DFT-PBEsol run on low-cristobalite SiO2(101) (single-silanol coverage: 4.9 nm⁻²), band of the antisymmetric deformation of CH3 bonded to Si (6 modes per cell) at the reacting site after the step O-H* + SiMe3(NMe2) → O-SiMe3* + HNMe2, lateral cell size 1.6 nm² (remark: not checked against measurements; the product may have lower forms) finished: infrared intensity (per cell, field normal to the surface) = 10 km/mol